With DFT (PBEsol), we obtain for the hexagonal CoNi3 (11-20) surface [P-6m2] (7.4 Å thick film) a near-Fermi-level density of states (DOS, window half-width ≈ 0.2 eV) of 1.486 states/eV per atom, a spin polarization around the Fermi energy of -78.60 % and a max. atomic spin moment ms of 1.956 μ_B.
Calculations on ZrO2 [C2/m] with hybrid DFT (HSE06) yield an a-axis length of 6.146 Å, a unit-cell parameter b of 8.889 Å and a lattice parameter c of 5.728 Å.
Calculations on tetragonal CoNiPt2 [P4/mmm] with DFT (r2SCAN) yield a magnetization M of 0.97 Bohr magnetons per atom.
With DFT (PBEsol), we obtain for tetragonal Cs2PdH2 [I4/mmm] an elastic stiffness constant C11 of 25.89 GPa, an elastic stiffness constant C12 of 12.98 GPa, an elastic stiffness constant C13 of 5.01 GPa, an elastic stiffness constant C33 of 31.88 GPa, an elastic stiffness constant C44 of -0.14 GPa and a Hill shear modulus of 4.05 GPa.
With DFT (r2SCAN), we obtain for Bi substituting for Mg in BaMgH4 [Cmcm] (1 in 8) an a-axis length of 4.315 Å, a unit-cell parameter b of 13.65 Å, a lattice parameter c of 5.763 Å, a mean distance between the dopant and its 6 nearest neighbours of 2.293 Å and a relative change in mean atomic volume of 4.767 %.
Calculations on tetragonal MgMo2Si2 [P4/mbm] with DFT (PBEsol) (remark: without LO-TO splitting) yield a highest optical phonon frequency at Γ of 518 cm-1.
With r²SCAN+rVV10, we obtain for a silver substitutional on palladium (AgPd) (next to 6 Pd and 8 Sc) in tetragonal Sc4RhPd3 [P4/mmm] (substitution level 1/12) a near-Fermi-level density of states (DOS, window half-width ≈ 0.4 eV) of 0.615 states/eV per atom.
Calculations on As substituting for Sn in CaYSn2 [P4/mmm] (1 in 16) with hybrid DFT (HSE06) yield a near-Fermi-level density of states (DOS, window half-width ≈ 0.4 eV) of 0.488 states/eV per atom.
With PET-MAD-S 1.6 (machine-learned potential), we obtain for monoclinic La2ZnCdSi2 [C2] a V/N of 23.8 Å3/atom.
With PET-MAD-S 1.6 (machine-learned potential), we obtain for Pd3AgZn [C2/m] (remark: without LO-TO splitting) a highest optical phonon frequency at Γ of 221 cm-1.
With hybrid DFT (HSE06), we obtain for tetragonal ZrNiSi [I4/mmm] a near-Fermi-level density of states (DOS, window half-width ≈ 0.2 eV) of 0.436 states/eV per atom.
With DFT (PBEsol), we obtain for orthorhombic Ta2Ni3Rh [Amm2] (remark: doubtful: the cell and its end members may not have kept one structure) an alloy formation enthalpy from the Immm parent compounds TaRh2 and TaNi2 of -2.638 meV/atom.
With hybrid DFT (HSE06), we obtain for monoclinic K4Ag3AuZr2S8 [C2] (remark: doubtful: it includes the strain energy of another functional's geometry) an alloy formation enthalpy from the C222 parent compounds K2Ag2ZrS4 and K2Au2ZrS4 of -0.165 meV/atom.
Calculations on Ti substituting for In in InAlSe3 [Cc] (1 in 6) with HSE06+D3(BJ) yield a computed energy gap between occupied and unoccupied states of 1.988 eV, a total magnetic moment per cell of 1 μ_B and a max. atomic spin moment ms of 0.875 μ_B.
With r²SCAN+rVV10, we obtain for a neutral native antimony interstitial (Sb_i) in trigonal Ga8P2As3Sb3 [P3m1] (48-atom supercell, referenced to the pure elements) (remark: doubtful: the cell, or its vacuum, may be too small for this result) an energy of formation of 3.59 eV.
Calculations on triclinic Sn3Te2S2 [P-1] with DFT (PBEsol) yield a V/N of 28.4 Å3/atom.